Simulation summary

## CoLaO3 (Imma, #74), -4.5% biaxial strain in the (010) plane
PBEsol results
magnetic moment: 0.2 μB per atom
experiment: CoLaO3 (phase not stated): saturation moment per atom 0.12 μB (10 K, tensile-strained epitaxial film on LSAT(110), magnetization curve)

## Co4GeSn (P-6m2, #187), at 7.5 GPa
PBEsol results
volume: 12 Å³ per atom